Computed values

Crystal; Symmetry; Functional; Remark; Alloy formation energy referenced to the Fm-3m phases of ruthenium and iron [meV per atom]
Fe3Ru; Pm-3m; revPBE; doubtful: it includes the strain energy of another functional's geometry; 19.98
FeRu₃; Pm-3m; r²SCAN; doubtful: it includes the strain energy of another functional's geometry; -161.6